Calculated properties

Crystal & System & Functional & Remark & Transition level above valence band of 4H-SiC (0/-1) [eV] \\
\hline
Si dangling bond (backed by three C) with added S near the interface of nitrided SiO2 on the polar faces of 4H-SiC & 0.7 Å from interface 1 into the 4H-SiC, Si-face (0001) 4H-SiC in contact with nitrided SiO2 & DFT-HSE06 & one site in one model; a lower structure may be missing; its depth differs with its charge; this method missed its lab check & 1.63 \\